| Formula | Space group | Case | Functional | Remark | Result |
|---|---|---|---|---|---|
| Ti5O2 | - | slab cut parallel to the (001) plane, thickness t ≈ 8 Å | HISS | - | work function Φ 2.94 eV |
| TaScO4 | #31 | (100) surface plane, 7.8-Å-thick slab | sX-LDA | - | calculated VBM–CBM gap 5.78 eV |
| Al5Ba5Si | #187 | strontium substitutional on barium (Sr_Ba) (5-fold site), 1 of 15 replaced | HSE06 | - | DOS within ~0.4 eV of E_F 0.342 states/eV per atom |
| NbWAlC | P-3m1 | neutral Al-on-Nb antisite, 32-atom cell, from the pure elements | optB88-vdW | doubtful: it includes the strain energy of another functional's geometry | defect formation energy 1.45 eV |
| TiZnIn2 | P4/mmm | Mn substituting for Ti, 12.5% Mn | HSE06 | - | spin polarization ratio near the Fermi energy 2.16 %; maximum atom-resolved spin moment 4.237 Bohr magnetons |
| Au3Cd5 | C2/c | Sn substituting for Cd (6-fold site), 1 in 20 | HSE06 | doubtful | DOS within ~0.4 eV of E_F 0.216 states/eV per atom |
| NbTaHf | #156 | (11-20) surface plane, 9.4-Å-thick slab | HSE06 | - | calculated VBM–CBM gap 0.00 eV |
| Sn3GeSi2 | #119 | neutral vacant tin site (Va_Sn) (next to 4 Si), 30 atoms per supercell | r²SCAN | - | calculated occupied-unoccupied gap 0.000 eV |
| Ga4As3Bi | #5 | germanium substitutional on arsenic (Ge_As) (site 1 of 2), 1 of 18 replaced | PBEsol | - | calculated occupied-unoccupied gap 0.000 eV |
| Ni12Ca2P7 | #174 | tellurium substitutional on phosphorus (Te_P) (9-fold site), 1 of 14 replaced | r2SCAN+SOC | doubtful: the average over energy may be far from the value at the Fermi level itself, and can even change the other way | DOS within ~0.4 eV of E_F 0.527 states/eV per atom |
| Heusler AlFe2Ti | - | neutral aluminum on the iron site (Al_Fe), 32-atom cell, chemical potentials of the pure elements | MACE-MPA-0 (machine-learned potential) | - | defect formation energy 0.45 eV |
| AuKSe | #63 | (010) surface plane, 16.3-Å-thick slab | r2SCAN+D3(BJ) | - | calculated direct gap E_g,dir 2.292 eV |
| Ti6Al7 | R-3m | neutral Al-on-Ti antisite (16-fold site), 52-atom cell, Ti-rich | SevenNet-l3i5 (machine-learned potential) | - | defect formation energy 1.23 eV |
| AlFe2Mo | #225 | (110) surface plane, 6.1-Å-thick slab | PBEsol | not the ground state | E_surf 2.62 J m⁻² |
| Al2Ga3In3P8 | #81 | neutral gallium on the indium site (Ga_In) (site 2 of 2), 32-atom cell, chemical potentials of the pure elements | PBEsol | - | defect formation energy -0.35 eV |
| InZn3Hf2 | #69 | neutral vacant hafnium site (Va_Hf) (next to 2 Hf, 2 In and 10 Zn), 36 atoms per supercell | r²SCAN | - | DOS within ~0.4 eV of E_F 0.464 states/eV per atom |